r2SCAN+U+rVV10 predicts that K$_{2}$VO(SeO$_{4}$)$_{2}$ (Cc, monoclinic) has a crystal density of 3.38 g/cm3 and a formation energy with respect to competing phases of 34 meV per atom.
DFT (r2SCAN) predicts that FeRhSb (F-43m, cubic) has a largest local moment of 3.43 μB, a spontaneous magnetization of 0.84 T, a modulus of the electron spin polarization P(E$_{F}$) of 9 % and an energy gain of the FM state over the most stable alternative spin configuration of 38 meV per magnetic atom.
r2SCAN+U+rVV10 predicts that FeBrCl2 (C2/c) has a bulk modulus B$_{0}$ of 12 GPa.
r2SCAN+U gives VSi$_{2}$B$_{2}$O$_{8}$ (P-3, trigonal) a ΔE$_{f}$ of -2.78 eV per atom.